First-principles data

According to transition-state theory on rev-vdW-DF2//r²SCAN+rVV10, MoOF4 adsorbed on a full inhibitor layer of (dimethylamino)trimethylsilane (bound by SiMe3(NMe2) + H* → SiC3H9* + C2H7N; 2.8 per nm²), less one molecule per cell, on amorphous SiO₂ with 4.1 OH/nm² (surface cell area 1.45 nm², p = 10 Pa) (remark: not checked against measurements; one patch of a glass that a learned potential made; the slab has a lower form; with estimated vibrations) has a base-10 logarithm of the equilibrium fractional coverage of the intact adsorbate at 400 °C, without reactions of -8.4.